C16 Al2Cu
functional: DFT-r2SCAN
unit cell dimension a: 5.992 Å
c: 4.813 Å
density: 4.517 g cm⁻³
average nearest-neighbor distance: 2.505 Å
shortest center-to-vertex distance in the Cu coordination polyhedron: 2.406 Å
largest Cu–ligand distance in the first coordination shell: 2.554 Å
measured: a = 6.066, c = 4.874 Å (θ (tetragonal)), density = 4.36 g/cm³ (θ)

NdNiAl2 (Cmcm), -2% uniaxial strain along [001]
functional: DFT-PBEsol
remark: doubtful: the cells may be in different spin or electronic states, so their differences needn't come from the stated change
mean transverse normal strain: 0.815 %

FeS (P-6m2), on the lattice of TiS
functional: PBEsol+DMFT
largest lasting magnetic moment of any d shell in the paramagnetic regime: 2.619 Bohr magnetons
largest instantaneous d-electron local moment: 2.859 Bohr magnetons

BaCuAsF (#129)
functional: DFT-PBEsol
electronic density of states near the Fermi level (within about 0.2 eV): 0.342 states/eV per atom
G_VRH: 30.70 GPa
Young's modulus (Voigt–Reuss–Hill average): 79.34 GPa
single-crystal elastic constant C11: 124.1 GPa
single-crystal elastic constant C12: 27.96 GPa
single-crystal elastic constant C13: 48.68 GPa

MnFe2 (#69), (001)-plane biaxial strain: +1.6%, cell clamped out of plane
functional: LDA (VWN)
total magnetic moment per atom: 1.64 μ_B/atom

MnFe2PdCo2 (P4mm)
functional: SevenNet-l3i5 (machine-learned potential)
formation enthalpy: -0.05 eV/atom

Cd5HgS3Te3 (Cm)
functional: DFT-HSE06
average volume per atom: 30.2 Å³ per atom

KGaBr6 (#1), at the lattice parameters of RbGaBr6
functional: GW (G0W0 from r²SCAN)
calculated minimum direct band gap: 5.186 eV

Sn5C3Ge2 (#156), shear strain of +3.38% between the [1-100] and [11-20] directions
functional: DFT-PBEsol
tangential stress: 1.517 GPa

BeMg2SeTe2 (#44), +1.2% biaxial strain parallel to (010)
functional: DFT-r2SCAN
optical transition energy (median): 5.775 eV
energy relative to the unstrained structure: 1.984 meV/atom
mean in-plane stress σ∥ (positive = tensile): 0.975 GPa

Ti2Cr3 (I4/mmm)
functional: DFT-PBEsol
average volume per atom: 12.9 Å³ per atom

Pt5PbGe (#123)
functional: MACE-MPA-0 (machine-learned potential)
G_VRH: 43.13 GPa
Young's modulus (Voigt–Reuss–Hill average): 119.9 GPa
single-crystal elastic constant C11: 235.8 GPa
single-crystal elastic constant C12: 170.9 GPa
single-crystal elastic constant C13: 148.8 GPa
single-crystal elastic constant C33: 229.2 GPa